Simulation summary

| Compound | Symmetry | Method | Result |
|---|---|---|---|
| ScAg2NaBr6 | R3, No. 146 | r2SCAN+rVV10 | mean Bader charge (Na) 0.87 e; mean Bader charge (Ag) 0.54 e; mean Bader charge (Sc) 1.93 e; mean Bader charge (Br) -0.65 e |
| GaMnFe2 | P4/mmm, No. 123 | r2SCAN meta-GGA | mean Bader charge (Fe) -0.03 e; mean Bader charge (Mn) 0.29 e; mean Bader charge (Ga) -0.22 e |
| CoVY2Si2C | Cm, No. 8 | r2SCAN meta-GGA | mean Bader charge (Y) 1.71 e; mean Bader charge (V) 0.92 e; mean Bader charge (Co) -0.43 e; mean Bader charge (Si) -1.11 e; mean Bader charge (C) -1.70 e |
| Sr2CoPtO6 | P-1 | r2SCAN+U | mean Bader charge (Sr) 1.63 e; mean Bader charge (Co) 1.75 e; mean Bader charge (Pt) 1.80 e; mean Bader charge (O) -1.14 e |
| RhPdCuSe4 | Imma, No. 74 | r2SCAN meta-GGA | mean Bader charge (Cu) 0.47 e; mean Bader charge (Pd) 0.34 e; mean Bader charge (Rh) 0.38 e; mean Bader charge (Se) -0.30 e |
| GaPd3Ca2Ge4 | P-4m2, No. 115 | r2SCAN meta-GGA | mean Bader charge (Ca) 1.43 e; mean Bader charge (Pd) -0.80 e; mean Bader charge (Ga) 0.18 e; mean Bader charge (Ge) -0.16 e |
| FeYC2 | Amm2, No. 38 | r2SCAN meta-GGA | mean Bader charge (Y) 1.85 e; mean Bader charge (Fe) 0.39 e; mean Bader charge (C) -1.12 e |
| AgLaSr2Te4 | P2/m, No. 10 | r2SCAN+rVV10 | mean Bader charge (Ag) 0.33 e; mean Bader charge (Sr) 1.47 e; mean Bader charge (La) 1.76 e; mean Bader charge (Te) -1.25 e |
| MoCrB | Pnma | r2SCAN meta-GGA | mean Bader charge (Mo) 0.61 e; mean Bader charge (Cr) 0.55 e; mean Bader charge (B) -1.16 e |
| Ga2ZnAu4Ca | R-3m, No. 166 | r2SCAN meta-GGA | mean Bader charge (Ca) 1.46 e; mean Bader charge (Au) -0.77 e; mean Bader charge (Zn) 0.65 e; mean Bader charge (Ga) 0.48 e |
| AgIr2Y2 | Immm, No. 71 | r2SCAN meta-GGA | mean Bader charge (Y) 1.72 e; mean Bader charge (Ir) -1.50 e; mean Bader charge (Ag) -0.44 e |
| InTl2Cs3Cl6 | C2/m, No. 12 | r2SCAN+rVV10 | mean Bader charge (Cs) 0.85 e; mean Bader charge (Tl) 0.73 e; mean Bader charge (In) 0.78 e; mean Bader charge (Cl) -0.80 e |
| InScZnO4 | Imma, No. 74 | r2SCAN meta-GGA | mean Bader charge (Zn) 1.34 e; mean Bader charge (Sc) 2.09 e; mean Bader charge (In) 1.91 e; mean Bader charge (O) -1.34 e |
| LaCu3 | Pmmn | r2SCAN meta-GGA | mean Bader charge (La) 1.39 e; mean Bader charge (Cu) -0.46 e |
| UEu2F8 | I4/mmm, No. 139 | r2SCAN+U | mean Bader charge (Eu) 1.94 e; mean Bader charge (U) 2.58 e; mean Bader charge (F) -0.81 e |
| Ta6Fe5Ni | Immm | r2SCAN meta-GGA | mean Bader charge (Ta) 0.84 e; mean Bader charge (Fe) -0.82 e; mean Bader charge (Ni) -0.97 e |
| C2H3O7PU | P21/c | r2SCAN+rVV10 | mean Bader charge (U) 3.12 e; mean Bader charge (H) 0.31 e; mean Bader charge (C) 0.50 e; mean Bader charge (P) 3.67 e; mean Bader charge (O) -1.24 e |
| SnAl2Sr3Si | Imm2, No. 44 | r2SCAN meta-GGA | mean Bader charge (Sr) 1.34 e; mean Bader charge (Al) 0.25 e; mean Bader charge (Sn) -2.19 e; mean Bader charge (Si) -2.33 e |
| CuKSeBr6 | C2, No. 5 | r2SCAN+rVV10 | mean Bader charge (K) 0.86 e; mean Bader charge (Cu) 0.64 e; mean Bader charge (Se) 0.83 e; mean Bader charge (Br) -0.39 e |
| ZrGeAs | P4/nmm, No. 129 | r2SCAN meta-GGA | mean Bader charge (Zr) 1.64 e; mean Bader charge (Ge) -0.56 e; mean Bader charge (As) -1.08 e |
| Sn3Bi2Te6 | R-3m, No. 166 | r2SCAN+rVV10 | mean Bader charge (Bi) 0.75 e; mean Bader charge (Sn) 0.70 e; mean Bader charge (Te) -0.60 e |
| AgPt8La3 | R3m, No. 160 | r2SCAN meta-GGA | mean Bader charge (La) 1.61 e; mean Bader charge (Pt) -0.61 e; mean Bader charge (Ag) 0.04 e |
| In7AuSr2 | P-4m2, No. 115 | r2SCAN meta-GGA | mean Bader charge (Sr) 1.42 e; mean Bader charge (Au) -1.04 e; mean Bader charge (In) -0.26 e |
| PuLiKO3 | P21/m, No. 11 | r2SCAN+U | mean Bader charge (K) 0.85 e; mean Bader charge (Li) 0.87 e; mean Bader charge (Pu) 2.35 e; mean Bader charge (O) -1.35 e |